Calculated properties

[RPBE//r²SCAN+rVV10] wurtzite-type ZnO(0001) with a hydroxyl coverage of 5.6 bridging OH per nm², reaction O-H* + BCl3 → O-BCl2* + HCl (first ligand exchange), calculated in a cell of 1.08 square nanometers (remark: not checked against measurements; other bonds change too; the polar slab has an unscreened field): final-state energy with the by-product desorbed, referenced to the isolated reactants = -0.90 eV, reaction energy from isolated reactants to adsorbed products (before desorption) = -0.82 eV, energy of desorption of the volatile reaction product = -0.07 eV
[RPBE//rev-vdW-DF2] cyclo[CCHCHCHCH]* → CHCHCHCHC* on Si-terminated Mo5Si3(110) (remark: not checked against measurements): ΔE_rxn (species adsorbed separately) = 0.14 eV
[RPBE//rev-vdW-DF2] H loss from adsorbed Mo(NH2)I4 to give Mo(NH)I4* and H* on β-Mo2N(001) with Mo/N termination (remark: this method puts whole depositions too far uphill; close to its periodic image, so may depend on the cell's size; a pose with a barely broken bond is lower): ΔE_rxn (species adsorbed separately) = 0.33 eV
[RPBE//rev-vdW-DF2] I loss from adsorbed SiH2I2 to give SiH2I* and I* on the Ni/Si termination of NiSi(111) after preadsorption of 8.6 CO/nm², 1.16 nm² of surface per periodic cell (remark: not checked against measurements; the surface itself rearranges; it may split as it lands; the layer rearranges into a higher form than its reference, and a lower one may exist): ΔE_rxn (species adsorbed separately) = 0.24 eV
[r²SCAN+rVV10//rev-vdW-DF2] the reaction Ni(CH3CH(CH2)CH3)Cl* → Ni(CH3C(CH2)CH3)Cl* + H* on Al-terminated Ni2Al3(10-11) (remark: this method puts whole depositions too far uphill): ΔE_rxn (species adsorbed separately) = -0.15 eV
[r²SCAN+rVV10] BSG dielectric containing four boron atoms per 15 silicon atoms (represented by Si30B8O72), reaction Si-O + NH3 → Si-NH2 + H-O of one molecule with one Si-O bond, attack on Si bonded to 4 O, cleaving one typical 1.61 Å bond to O that bridges 2 Si at 153° (remark: this method missed its lab check on reaction energies; the glass is a bond-switching model): overall reaction energy from the free gas molecule and guest-free glass to the product (negative if downhill) = 0.87 eV
[rev-vdW-DF2] HfSi(210) surface reaction SiH2F2* → SiH2F* + F* (Si-terminated slab, cell edges b < c < a) (remark: not checked against measurements): ΔE_rxn (species adsorbed separately) = -0.06 eV
[rev-vdW-DF2] hfac* + O* → CF3C(O)CC(CF3)O* + OH* over the (100) facet of Rh, hfac: hexafluoroacetylacetonate (remark: not checked against measurements): ΔE_rxn (species adsorbed separately) = -0.29 eV
[r²SCAN+rVV10//rev-vdW-DF2] reaction Ru(Me-amd)2(CO)2* → Ru(Me-amd)2(CO)* + CO* on Ru(0001), Me-amd: N,N'-dimethylacetamidinate (remark: this method puts whole depositions too far uphill): ΔE_rxn (species adsorbed separately) = -0.25 eV
[rev-vdW-DF2//r²SCAN+rVV10] hydroxylated anatase TiO2(001) (4.7 terminal OH nm⁻²), reaction O-Ti(NMe2)3* → O-Ti(NMe2)(NMeCH2)* + HNMe2 (hydrogen transfer between ligands; following O-H* + Ti(NMe2)4 → O-Ti(NMe2)3* + HNMe2; the grafted Ti is bonded to one O of the surface), cell cross-section 1.28 nm² parallel to the surface (remark: not checked against measurements; the starting surface has a lower form): energy of reaction to the separated products = 2.40 eV, overall reaction energy to separated products, best site found = 1.62 eV, reaction energy to the adsorbed products, before desorption = 0.99 eV, desorption energy of the volatile product = 1.41 eV
[RPBE//rev-vdW-DF2] reaction NiCp(NO)* → Ni(NO)* + (Cp)* on Ni(111) (remark: this method puts whole depositions too far uphill; a ligand is bound by another atom than usual): ΔE_rxn (species adsorbed separately) = 0.45 eV
[r²SCAN+rVV10//rev-vdW-DF2] the reaction cyclo[CH(O)CHCHCH2CHCH]* → cyclo[CH(O)CHCHCHCHCH]* + H* on Ir(100) (remark: not checked against measurements): ΔE_rxn (species adsorbed separately) = -0.42 eV
[rev-vdW-DF2] CH3CHCHC(CH3)O* → CH3CCHC(CH3)O* + H* step on the (001) face of Al/Cu-terminated η2-CuAl, indexed with b < c < a (remark: not checked against measurements): ΔE_rxn (species adsorbed separately) = 0.89 eV
[PBE0-D3(BJ) on r²SCAN+rVV10 geometries] a-SiO2 (1 OH per 6 Si, Si36O75H6 supercell), reaction Si-O + CH3OH → Si-OCH3 + H-O of one molecule with one Si-O bond, attack on the Si of an SiO4 unit at one 1.63 Å bond chosen for a low saddle point, leaving O shared by 2 Si with a bridging angle of 136° (remark: the same calculation in r2SCAN+rVV10 missed its lab check on reaction energies; the glass is a bond-switching model): overall reaction energy from the free gas molecule and guest-free glass to the product (negative if downhill) = -0.14 eV
[rev-vdW-DF2//r²SCAN+rVV10] hydroxylated HfO2(-111) of the monoclinic phase, with 2.3 terminal and 2.3 bridging OH groups per nm², reaction O-H* + O-SiCl3* → (O)2SiCl2* + HCl (later ligand exchange; following O-H* + SiCl4 → O-SiCl3* + HCl; the grafted Si is bonded to two O of the surface), calculated in a cell of 1.31 square nanometers (remark: not checked against measurements): ΔE_rxn,sep at the best site found = 0.63 eV
[rev-vdW-DF2] decomposition of surface-bound CH3C(CH)O to surface-bound CH3C(C)O and hydrogen adatom on Pt(111) (remark: not checked against measurements): ΔE_rxn (species adsorbed separately) = -0.13 eV